Calculated properties

| Compound | System | Functional | Remark | Result |
|---|---|---|---|---|
| Pna21 CdP2(100) on Pmc21 InGaN2(010) [wurtzite (10-10)] | - | r²SCAN+rVV10 with HSE06 band edges | - | VBO (film − the substrate) 0.43 eV; CBO (film − the substrate) 0.95 eV |
| orthorhombic SrZrO3(010)/face-centered cubic Al(100) stack | - | r²SCAN+rVV10 | carriers leaked into the film; it rests on a soft mode; this method missed its lab check | out-of-plane static dielectric constant of the film 34.6 |
| CsCl-type ErMg(100)/rhombohedral RbNdO2(10-14) stack | - | r²SCAN+rVV10 with HSE06 band edges | this method failed a lab check: a barrier's change between two metals on one substrate; 4f levels left out | electron injection barrier 0.39 eV; hole injection barrier 4.40 eV |
| Pt(001) on Zr-ended SrZrO3(101) (orthorhombic perovskite structure) | - | r²SCAN+rVV10 with HSE06 band edges | - | electron injection barrier 2.70 eV |
| cubic TaN(100)/tetragonal TaO2(110) stack | - | r²SCAN+rVV10 | - | interfacial work of separation 1.87 J m⁻²; shortest interatomic distance across the interface 1.97 Å; Φ(film) − Φ(substrate) -1.11 eV |
| tetragonal InGaP2(001) [zincblende (100)]/tetragonal ZnSiAs2(100), fit 4 | - | r²SCAN+rVV10 with dielectric-dependent hybrid r²SCAN band edges | not checked against measurements | VBO (film − the substrate) -0.27 eV; CBO (film − the substrate) -0.15 eV |
| Zn0.9Al0.1O1.05/GaN stack | - | r²SCAN with hybrid band edges | a learned potential made the glass | valence band discontinuity (barrier for holes) 0.625 eV |
| Zr(0001) coating on Sr-terminated SrHfO3(010) | - | r²SCAN+rVV10 | this method failed a lab check: a work of adhesion's change between two substrates | interfacial work of separation 1.59 J m⁻²; min(W_sep, 2γ_metal) 1.59 J m⁻²; Young contact angle θ_Y 101 ° |
| Sn substituting for Ge or Si at the Si0.5Ge0.5/Si(110) heterointerface | sheet concentration of 1.19×10¹⁴ atoms/cm² | DFT-r2SCAN | the alloy is an ordered stand-in | ΔE_seg (bulk Si → interface) -0.01 eV; segregation energy from bulk Si0.5Ge0.5 -0.01 eV; partitioning energy (bulk Si0.5Ge0.5 minus bulk Si) 0.01 eV; change in ΔE_v and ΔE_c (Si0.5Ge0.5 − Si) -0.01 eV |
| hexagonal Tb(0001)/o-Zr3N4(100) stack | - | r²SCAN+rVV10 | this method failed a lab check: work of separation | interfacial work of separation 2.92 J m⁻² |
| Si(111) contacted by Ta5Si3, with La segregated at the interface | - | DFT-r2SCAN | - | interfacial energy σ 1.00 J m⁻² |
| hexagonal Be(0001)/tetragonal Ta2Ni(101) stack | - | r²SCAN+rVV10 | - | interfacial work of separation 4.22 J m⁻²; shortest interatomic distance across the interface 2.10 Å; Φ(film) − Φ(substrate) 0.96 eV |